Task: estimate the HSE06 result for Si on the Mg site (SiMg) in magnesium aluminum oxide spinel.
Answer: distance from the Si atom to its nearest neighbour, O (charge +2) 1.67 Å, displacement of the Si atom from the lattice site (charge +2) 0.01 Å, distance from the Si atom to its nearest neighbour, O (charge 0) 1.76 Å and displacement of the Si atom from the lattice site (charge 0) 0.92 Å